Computed values

| Compound | Space group | Case | Functional | Result | measured |
|---|---|---|---|---|---|
| AlNbSe2I5 | C2/m, no. 12 | - | rev-vdW-DF2 | magnetization M 0.00 μ_B/atom | - |
| ScFeGa5 | P4/mmm, no. 123 | - | r2SCAN meta-GGA | largest local moment 1.98 μB; Js 0.00 T; modulus of the electron spin polarization P(EF) 0.00 %; lowest energy among non-FM spin configurations, referenced to FM -202 meV per magnetic atom | - |
| Sc4NiSi8 | Pmm2, no. 25 | - | r2SCAN meta-GGA | average volume per atom 16.2 A^3/atom | - |
| Ba4IrO6 | R-3c, no. 167 | - | HSE06 hybrid DFT | calculated minimum vertical gap between the valence and conduction bands 1.56 eV | - |
| KVO3 (potassium metavanadate) | Pbcm, no. 57 | - | r2SCAN, harmonic | min. optical phonon freq. at Γ (DFT-r2SCAN, neg. if imag.) 42 1/cm; largest vibrational wavenumber at the Brillouin-zone centre (r2SCAN, LO shift omitted) 1000 1/cm; r2SCAN frequency of the softest cell-doubling mode (imaginary shown as negative) 23 1/cm; r2SCAN imaginary soft-mode frequency (most negative value, 0 if none) 0 1/cm; max. phonon freq. (r2SCAN) 1018 1/cm; centre of gravity of the r²SCAN vibrational density of states 354 1/cm | - |
| TaMo2C3 | P6_3/mmc, no. 194 | - | r2SCAN meta-GGA | modulus of rigidity (G) 210 GPa; E 524 GPa | - |
| Co2SiN3 | Cmc2_1, no. 36 | - | r2SCAN meta-GGA | calculated band-gap energy 0.00 eV | - |
| Fe2Co3Al | P-3m1, no. 164 | pair: Al Fe | a learned potential | lowest two-atom swap energy from a machine-learned potential (MLIP-relaxed cells, no DFT relaxation) 0.15 eV; MLIP energy of the most stable alternative ordering relative to the crystal (smallest cells, or any cell if clearly below the crystal, relaxed with the MLIP but not DFT) -7 meV per atom | - |
| TaNbSnC | P-3m1, no. 164 | - | r2SCAN meta-GGA | average volume per atom 16.9 A^3/atom | - |
| Ni3P2 | I4/mmm, no. 139 | - | r2SCAN meta-GGA | D_calc 5.99 g/cm^3; cohesive energy per atom 4.63 eV per atom; total DOS at the Fermi energy 0.631 per eV per atom | - |
| NaSn8Ge22MoTe32 | Cm, no. 8 | - | r2SCAN+rVV10 | average volume per atom 28.6 A^3/atom | - |
| MgHgIn4Se8 | R3m, no. 160 | - | r2SCAN+rVV10 | magnetization M 0.00 μ_B/atom | - |
| Nd2MgGeO6 | P2_1/c, no. 14 | - | HSE06 hybrid DFT | average volume per atom 11.5 A^3/atom | - |
| LiBaAs | P6_3/mmc, no. 194 | - | the study of doping limits (r2SCAN, against HSE06's band edges) | Fermi-level limit for hole doping, measured upward from the top of the valence band -0.41 eV; n-type doping limit below the CBM -0.25 eV | - |
| MnCoPtGe | F-43m, no. 216 | - | r2SCAN meta-GGA | compression modulus 177 GPa | - |
| BaFeO4 (barium ferrate) | Pnma, no. 62 | - | HSE06 hybrid DFT | calculated minimum vertical gap between the valence and conduction bands 3.29 eV | - |
| Cd5(SH)2S3BrCl | Cm, no. 8 | - | HSE06+D3 | magnetization M 0.00 μ_B/atom | - |
| SiO2 (silica) | C2, no. 5 | - | r2SCAN+rVV10 | D_calc 2.27 g/cm^3; energy relative to the most stable decomposition products 25 meV per atom; cohesive energy per atom 6.53 eV per atom | SiO2 (hexagonal quartz-like): density = 2.65 g/cm³; SiO2 (phase not stated): cohesive energy = 424 kcal/mol |
| CaCdBe2F8(100) surface | I-4m2, no. 119 | - | r2SCAN meta-GGA | surface energy per unit area 0.45 J m-2 | - |
| Ag2HgSnTeSe3 | Cm | - | r2SCAN+rVV10 | D_calc 6.46 g/cm^3; energy relative to the most stable decomposition products 31 meV per atom; cohesive energy per atom 2.85 eV per atom | - |
| RaAgAuGeS4 | C2 | - | a search for surface states (r2SCAN) | calculated combined extension of occupied and unoccupied surface states into the gap 0.00 eV; calculated extent of occupied surface states into the band gap 0.00 eV; calculated energy depth to which empty surface states extend into the bandgap 0.00 eV | - |
| LiReN2 | P6_3/mmc, no. 194 | - | r2SCAN meta-GGA | D_calc 10.04 g/cm^3; energy relative to the most stable decomposition products -237 meV per atom; cohesive energy per atom 5.34 eV per atom | - |
| Sr2SnSe3(01-13) surface | P-3m1, no. 164 | - | r2SCAN meta-GGA | surface energy per unit area 0.29 J m-2 | - |
| (H3O)CdI2Cl | P-3m1, no. 164 | - | r2SCAN+rVV10 | calculated minimum vertical gap between the valence and conduction bands 1.75 eV | - |